DFT results

orthorhombic Pd13Ag3 (Amm2, #38) / TM / density of states within about 0.4 eV of the Fermi level: 1.409 states/eV per atom
tetragonal NbVMo2F12 (I4/mmm, #139) / PBEsol (remark: not the ground state; doubtful: two programs disagree under PBEsol) / density of states within about 0.4 eV of the Fermi level: 0.488 states/eV per atom / spin polarisation near the Fermi level: 4.98 % / largest spin moment on one atom: 2.251 μB
orthorhombic HfTiZrNi4Si4 (Imm2, #44) / r2SCAN / shear modulus (Hill average): 118.6 GPa / Young's modulus (Hill average): 293.3 GPa / energy of mixing from Hf2ZrNi4Si4 and Ti2ZrNi4Si4 in the Immm structure: 4.729 meV/atom / Poisson's ratio (Hill average): 0.237 / longitudinal speed of sound in a polycrystal: 6.817 km/s / transverse speed of sound in a polycrystal: 4.004 km/s
hexagonal Ni3In (P6_3/mmc, #194), substitutional gold on the indium site (AuIn), on 1 of 6 sublattice sites / HSE06 (remark: doubtful: the cells may be in different spin or electronic states, so their differences needn't come from the stated change) / density of states within about 0.4 eV of the Fermi level: 0.258 states/eV per atom / spin polarisation near the Fermi level: -14.38 % / net spin moment of the cell: 12.8 μB / largest spin moment on one atom: 0.882 μB
YRhPdIn (F-43m), (110) surface, 4.7 Å film / HSE06 (remark: doubtful: it includes the strain energy of another functional's geometry) / surface energy: 0.98 J/m²
tetragonal CuMn4GaSe8 (I-4m2, #119) / PBEsol / lattice constant a: 7.330 Å / lattice constant c: 10.37 Å
GeSi7 (Pmn21), In substituting for Ge, 1 in 4 / PET-OMat-S (machine-learned potential) / substitution energy: 1.17 eV
tetragonal La2Au4Al3Si (P-4m2, #115), neutral silicon-on-gold antisite (SiAu) (site 1 of 3), vs. pure elements, 30 atoms/cell / SevenNet-l3i5 (machine-learned potential) / formation energy: 0.43 eV
tetragonal Mg2CuAlSe4 (I-42m, #121), substitutional iron on the magnesium site (FeMg), on 1 of 8 sublattice sites / GW (G0W0@r2SCAN) / computed widest gap near the Fermi level: 1.385 eV / computed gap between filled and empty levels: 1.385 eV
BaSrNiPtPb6 (Amm2) / r2SCAN / transverse speed of sound in a polycrystal: 1.197 km/s / elastic Debye temperature: 131.4 K
tetragonal Ca2Zn3Ga4Al (P-4m2, #115), neutral interstitial calcium (Ca_{i}), vs. pure elements, 30 atoms/cell / PBEsol / formation energy: 2.38 eV
rhombohedral K2HF (R-3m, #166) / r2SCAN+D4 / formation energy: -1.62 eV per atom
Nb (Fd-3m), (111) surface, 11.0 Å film / HSE06 / computed band gap: 0.00 eV [expt.: bulk Nb (phase not stated): band gap 0 eV (a metal, no gap)]
Ti2Te (I4/mmm), (100) surface, 8.7 Å film / PBEsol / work function: 3.61 eV
Zr2VTe6, neutral tellurium-site vacancy (v_{Te}) (next to 2 V and 1 Zr) in a sheet, vs. pure elements, 27 atoms/cell / TM (remark: doubtful: it includes the strain energy of another functional's geometry) / formation energy: 1.83 eV
tetragonal YRuSb2 (P4/nmm, #129) / PET-MAD-S 1.6 (machine-learned potential) / lowest optical phonon at the zone centre (negative if imaginary): 58.94 cm⁻¹
hexagonal TiPtGa (P6_3/mmc, #194) / r2SCAN / computed band gap: 0.00 eV
rhombohedral Ga3AlP2Sb2 (R3m, #160) / SevenNet-0 (machine-learned potential) / formation energy: -0.24 eV per atom
BaSr4Zn (P4/mmm) / PBEsol / formation energy: -0.03 eV per atom
orthorhombic ZrCuGe (Pnma, #62) / LDA / density of states within about 0.4 eV of the Fermi level: 0.449 states/eV per atom
trigonal Ca2MgS3 (P-3m1, #164), (11-20) slab, t_film = 9.7 Å / HSE06 / computed band gap: 3.03 eV
NaSnBr3, substitutional chlorine on the bromine site (ClBr) (next to 3 Na and 3 Sn) in a sheet, on 1 of 12 sublattice sites / vdW-DF3-opt1 / electron affinity: 4.19 eV
tetragonal Co2Ni3 (I4/mmm, #139), (110) slab, t_film = 5.2 Å / PBEsol / surface energy: 2.86 J/m²
rhombohedral Mg4AuSn (R-3m, #166) / rMS-RPBEl / density of states within about 0.4 eV of the Fermi level: 0.368 states/eV per atom
InS, Sn substituting for In in a sheet, 1 in 18 / HSE12s / electron affinity: 4.52 eV
trigonal Ba3SrFe2O9 (P-3m1, #164), neutral oxygen-site vacancy (VO) (6-fold site), 45-atom host supercell / r2SCAN (remark: not the ground state) / net spin moment of the cell: 20 μB / largest spin moment on one atom: 2.973 μB
rhombohedral RbYIn2I6 (R3, #146), neutral interstitial yttrium (Y_{i}), 30-atom host supercell / HSE06 / computed widest gap near the Fermi level: 1.157 eV / computed gap between filled and empty levels: 0.799 eV / net spin moment of the cell: 1 μB / largest spin moment on one atom: 0.300 μB
monoclinic Ru3CoAgAl5 (Cm, #8), substitutional palladium on the ruthenium site (PdRu) (next to 1 Ag, 7 Al, 2 Co and 4 Ru), on 1 of 9 sublattice sites / r2SCAN / substitution energy: 0.22 eV
Cu2CdSiS4 (Pmn21), Fe substituting for Si, 1 in 4 / revPBE0 (remark: doubtful: the run may have ended in a false, metastable or unconverged electronic or spin state) / computed widest gap near the Fermi level: 1.671 eV / computed gap between filled and empty levels: 0.000 eV [expt.: undoped Cu2CdSiS4 (wurtz-stannite, Pmn21): band gap 2.45 eV (300 K, indirect)]
Co4InS8 (F-43m) / PBEsol / bulk modulus: 81 GPa
tetragonal CaBiO2I (I4mm, #107), substitutional indium on the calcium site (InCa), on 1 of 5 sublattice sites / r2SCAN / substitution energy: 4.49 eV
monoclinic ordered LaP0.8Sb0.2 (C2/m, #12), (100) slab, t_film = 18.6 Å / r2SCAN / surface energy: 1.42 J/m²